First-principles data

Within DD-PBE0 + transition-state theory with r²SCAN prefactors, interstitial hydrogen in amorphous gallium zinc oxide (Ga:Zn = 1:1) (162-atom supercell, sample 4) (remark: a learned potential made the glass; the activation energy is too high, to judge by measurements) is found to have a log10 of the defect's diffusivity in cm²/s (charge +1, at 100 °C) of -18.6, a log10 of the defect's diffusivity in cm²/s (charge +1, at 200 °C) of -14.9, a log10 of the defect's diffusivity in cm²/s (charge +1, at 300 °C) of -12.5 and a log10 of the defect's diffusivity in cm²/s (charge +1, at 400 °C) of -10.9.

Within harmonic transition-state theory on rev-vdW-DF2, the reaction Ti(N(CH3)2)2Cl* + AlH(CH3)2Cl* → Ti(N(CH3)2)2(CH3)Cl* + AlH(CH3)Cl* on Al-terminated Al3Ti(110) (remark: this method missed its lab check on barriers) is found to have a log10 of the forward rate constant in s⁻¹ (200 °C, per site at unit coverages) of 2.1, a log10 of the forward rate constant in s⁻¹ (300 °C, per site at unit coverages) of 3.7, a log10 of the forward rate constant in s⁻¹ (400 °C, per site at unit coverages) of 4.8 and a log10 of the backward rate constant in s⁻¹ (300 °C, per site at unit coverages) of 5.8.

gaseous NsBu2 (name: di-sec-butylaminyl radical) was studied in r²SCAN-D4//ωB97X-D3(BJ) (remark: not checked against measurements), where its vertical ionization energy equals 8.44 eV, its adiabatic ionization energy (the cation is rearranged) equals 4.64 eV, its vertical electron affinity equals 0.45 eV and its anion vertical detachment energy equals 0.85 eV.

Within r²SCAN+rVV10, MeOH adsorbed on fluorinated monoclinic HfO2(-111), with 18.3 F per nm² (molecularly adsorbed at 0.76 per nm²) (remark: the surface is metastable, as it has a lower form; a bond of the surface opens) is found to have a net Bader charge on the adsorbate of 0.09 e and a vacuum level shift on adsorption of -0.48 eV.

The reaction O-[C4H12NSi]* + AlMe3 → O-AlMe2* + [C4H12NSi]Me (AlMe3 = trimethylaluminium) at a full inhibitor layer of bis(dimethylamino)dimethylsilane (bound by SiMe2(NMe2)2 + H* → SiC4H12N* + C2H7N; 1.8 per nm²) on amorphous Al<sub>2</sub>O<sub>3</sub> film surface with an areal OH density of 7.2/nm² (1.11 nm² periodic slab, gas held at 10 Pa) was studied in transition-state theory on HSE06-D3(BJ)//r²SCAN+rVV10 (remark: not checked against measurements; from a constrained structure, not a true saddle; one patch of a glass that a learned potential made; the slab has a lower form; with estimated vibrations), where its log10 of the rate constant of the reaction from the adsorbed state in s⁻¹ (250 °C) equals -6.4.

2H-WS<sub>2</sub> (space group P63/mmc) doped with 2.3×10²¹ cm⁻³ bromine occupying 6.25% of the sulfur sites (layered bulk, ordered array of neutral dopants, undoped r2SCAN+rVV10 cell) was studied in r²SCAN on r²SCAN+rVV10 geometries (remark: not checked against measurements), where its change from spin-orbit coupling in the Fermi level's depth in the band (undoped host with as many electrons in rigid bands) equals -0.013 eV.

The point defect Mg<sub>Ga</sub> in wurtzite gallium nitride in P6<sub>3</sub>mc, hexagonal (direction-averaged, q = -1, n<sub>def</sub> = 1e20 cm⁻³, carrier-phonon scattering not included) was studied in PBEsol (partly with r²SCAN force constants) + T-matrix and Boltzmann transport (remark: the same calculation in r2SCAN missed its lab check on dopants that give free carriers), where its lattice thermal conductivity at 300 K (with only the defect's mass change) equals 164 W/(m K).

The etch step (*O)3Si(NH2) + HF(g) → (*O)3SiF + NH3(g) (HF replacing NH2) on SiO<sub>2</sub>(101) surface in the α-cristobalite phase with a silanol number of 4.9 OH/nm² (single silanols) (1.63 nm² surface cell) was studied in RPBE//r²SCAN+rVV10 (remark: not checked against measurements), where its adsorption energy before reaction (negative if bound) equals -0.58 eV, its reaction energy (from the separated reactants to the separated products) equals -0.84 eV, its reaction energy (from the separated reactants to the adsorbed products, before desorption) equals -0.69 eV and its desorption energy of the gaseous product equals -0.15 eV.

Within B2GP-PLYP-D3(BJ)//ωB97X-D3(BJ), gaseous PCl2(NEt2) (name: dichloro(diethylamino)phosphine) (remark: not checked against measurements; the ion is at best metastable) is found to have an adiabatic ionization energy of 8.33 eV.

Within r²SCAN+rVV10, an N atom (bonded to 2 C and Zr) of intact adsorbed ZrCp(NMe2)3 on adsorbate-free Si(100) with buckled Si-Si dimers in a p(2×2) arrangement (surface coverage 0.85 nm⁻²) (remark: partly dissociated, with a bond stretched by over 18%) is found to have a bond length N-C of 1.46 Å, a bond length N-Zr of 2.10 Å and a height above the adsorbate-free surface's top heavy atom of 3.2 Å.

the gas-phase DI process e⁻ + RuBr<sub>2</sub>(CO) → 2e⁻ + RuBr<sub>2</sub>⁺ + CO was studied in CCSD(T)//ωB97X-D3(BJ) (remark: not checked against measurements; a ground state's spin is unsure), where its thermochemical threshold energy at 0 K equals 10.65 eV.

Y_i in amorphous Si<sub>4</sub>O<sub>5</sub>N<sub>2</sub> (q = 0, average of the lowest-energy sites of the cells) was studied in r²SCAN+rVV10 on r²SCAN geometries (remark: not checked against measurements; a learned potential made the glass; an electronic state is unsure), where its solution energy (against bulk Y) equals -2.21 eV and its solution energy (against a free Y atom) equals -6.54 eV.